Computed values

Sr6RhGa2 [P-62m], (10-10) surface, 22.9 Å film by DFT (PBEsol) -> workfunction 2.56 eV